DFT results

Compound  Symmetry  Theory  C13 [GPa]  C33 [GPa]  C44 [GPa]  Poisson's ratio νH in the Hill approximation  Longitudinal sound velocity vl (polycrystalline) [km/s]  Transverse sound velocity vt of the polycrystalline aggregate [km/s]
HfTiMoNi  No. 99  DFT (PBEsol)  112.9  268.4  49.41  0.352  4.876  2.333